First-principles data

With r²SCAN, we obtain for MgPdAu6 (space group I4/mmm) a length of lattice vector a of 4.018 angstrom, a lattice parameter c of 16.90 angstrom, a volumetric mass density of 15.97 g/cc and an average distance from each atom to its closest neighbor of 2.843 angstrom. Calculations on Ag6InSb (space group P-6m2) with MS2 (remark: doubtful: it includes the strain energy of another functional's geometry) yield a heat of formation of 0.0 eV atom⁻¹.